Compound	Symmetry	Case	Theory	Remark	Result
rhombohedral ordered PbS$_{0.5}$Te$_{0.5}$	R$\bar{3}$m	bismuth replacing tellurium, 1 out of 7	DFT (PBEsol)	doubtful	net spin moment of the cell 0.924 μB; largest spin moment on one atom 0.188 μB
monoclinic ordered Sn$_{0.2}$Si$_{0.8}$C	Cm	-	PBE0	-	computed band gap 2.32 eV
black arsenic	-	2D slab, 3 ML	DFT-LDA	-	ionization potential 4.58 eV
TiWTe8	P422	(110) surface, 9.1 Å film	DFT (PBEsol)	-	surface energy 0.24 J/m²
ordered Hf$_{0.5}$Zr$_{0.5}$SeTe$_{0.75}$S$_{0.25}$	-	2D slab	DFT (PBE)	doubtful	electron affinity 5.05 eV
monoclinic ordered Al$_{0.125}$Ga$_{0.875}$As$_{0.5}$Sb$_{0.5}$	Pm	-	DFT (PBEsol)	-	energy of formation -0.20 eV per atom
monoclinic Ti$_4$CN$_3$	C2/m	(0 1 0) surface, film thickness 4.5 Å	SevenNet-0 (machine-learned potential)	-	surface energy 2.88 J/m²
PbSiCTe	-	neutral Te-on-Pb antisite in a sheet, 36-atom cell	HSE06 hybrid DFT	doubtful	electron affinity 3.14 eV
monoclinic ordered Al$_{0.5}$Ga$_{0.5}$B$_2$N$_3$	Pm	zinc replacing boron (site 1 of 4), 1 out of 8	r2SCAN meta-GGA	-	lattice constant a 4.897 Å; lattice constant b 2.832 Å; lattice constant c 6.899 Å; mean distance from the doped site to its 4 nearest neighbours 1.902 Å; change in volume per atom 5.976 %
Hf3Ti3N4O6	Amm2	Cl substituting for O (next to 4 Ti), 16.7% Cl	r²SCAN+D3(BJ)	-	computed widest gap near the Fermi level 0.946 eV; computed gap between filled and empty levels 0.946 eV
trigonal RhAsI	P3m1	2D slab, 1-layer-thick film	PBE+D3(BJ)	-	mean distance to the nearest neighbour 2.552 Å; height between the outermost atoms 2.823 Å; lattice constant a 3.781 Å
rhombohedral TlGa$_3$Al$_4$	R$\bar{3}$m	-	DFT (PBEsol)	-	density of states within about 0.4 eV of the Fermi level 0.422 states/eV per atom
YNbO4	P2/c	-	SCAN	-	hole mass (harmonic mean over directions) 1.775 m_e
SnPtSe4	-	sheet	DFT (PBE)	-	mean electron mass 0.46 electron masses
Ti2TaNbSi8	Cm	neutral Si vacancy (site 5 of 6), 24-atom cell	DFT (PBEsol)	-	density of states within about 0.4 eV of the Fermi level 0.305 states/eV per atom
NaLuS2	R-3m	(11-20) surface, 7.6 Å film	PBE+D3	-	computed band gap 2.45 eV
tetragonal Cd$_2$ZnSSe$_2$	I$\bar{4}$m2	(1 0 0) surface, film thickness 8.4 Å	r²SCAN+D3(BJ)	-	electron affinity 4.02 eV
monoclinic ordered Sc$_{0.6}$Al$_{0.4}$N	C2/m	-	DFT (PBEsol)	-	energy of formation -1.72 eV per atom
trigonal ordered Al$_2$P$_{0.5}$Sb$_{0.5}$Bi	P3m1	(11$\bar{2}$0) surface, film thickness 8.7 Å	DFT (PBE)	-	electron affinity 3.74 eV
monoclinic CdFeBr$_4$	C2/m	2D slab, 1-layer-thick film	rVV10	-	work function 5.59 eV
trigonal ordered Sn$_{0.125}$Ge$_{0.875}$	P3m1	neutral germanium vacancy (site 6 of 7), 32-atom host supercell, Sn-rich regime	DFT-LDA	doubtful: it includes the strain energy of another functional's geometry	defect formation energy 2.43 eV
monoclinic ZrSnS$_4$	C2/m	2D slab, 2 ML	PBE+D3(BJ)	-	computed band gap 0.27 eV
orthorhombic NiIr$_2$Si$_6$	Immm	-	MACE-MPA-0 (machine-learned potential)	-	volume 14.9 Å³ per atom
NbGeSb	P4/nmm	(100) surface, 7.4 Å film	DFT (PBE)	-	work function 4.35 eV